Computed values

crystal  symmetry  theory  remark  mixing energy relative to CaNbGe and CaNbSn in the I4/mmm structure [meV atom⁻¹]
orthorhombic Ca2Nb2SnGe  No. 63  HISS  doubtful: it includes the strain energy of another functional's geometry  18.95
orthorhombic Ca4Nb4Sn3Ge  No. 38  HISS  doubtful: it includes the strain energy of another functional's geometry  9.617